Calculated properties

rhombohedral BaPdAuGa (R3m, #160); HSE06 hybrid DFT; average volume per atom: 25.0 Å^3/atom
monoclinic In₂AlGa₂P₄As (Cm, #8); HSE06 hybrid DFT; minimum first-shell coordination distance d_min of In: 2.528 Å; maximum first-shell bond length around indium: 2.611 Å
LiNbCoAl (P4/nmm); HSE06 hybrid DFT; calculated E_gap: 0.00 eV
tetragonal TaTcIrAl (P4₂/mmc, #131); HSE06 hybrid DFT (remark: doubtful: it includes the strain energy of another functional's geometry); E_form: -0.91 eV atom⁻¹
orthorhombic Li₂Si₃O₇ (Pbcm, #57), -0.8% uniaxial strain along [100]; DD-r²SCANH; calculated E_gap: 9.84 eV
rhombohedral CdHg₂S₂Se (R3m, #160); GGA-PBEsol (remark: without LO-TO splitting); maximum zone-center phonon frequency (no LO-TO splitting): 281 1/cm
KLaZrSnO6 (I-4), +2% biaxial strain in the (110) plane; GGA-PBEsol (remark: doubtful); electron effective mass: 0.67 m_0
tetragonal TiNbPd₈ (P4/m, #83), at 4 GPa; GGA-PBEsol; density of states within about 0.2 eV of the Fermi energy: 0.891 states/eV per atom
triclinic ZnHgGe₂P₃As (P1, #1); r2SCAN meta-GGA; average volume per atom: 21.8 Å^3/atom
orthorhombic Y₂TaNb₃Ge₄ (C222, #21); r2SCAN meta-GGA; density of states within about 0.2 eV of the Fermi energy: 0.310 states/eV per atom
orthorhombic V₃WCN₂ (Imm2, #44), +2.4% biaxial strain in the (010) plane, other dimensions held; GGA-PBEsol; density of states within about 0.2 eV of the Fermi energy: 0.640 states/eV per atom; strain energy per atom: 26.18 meV/atom; mean in-plane stress (negative in compression): 16.80 GPa
cubic NbV₄Ir (F4̄3m, #216); r2SCAN meta-GGA; calculated E_gap: 0.00 eV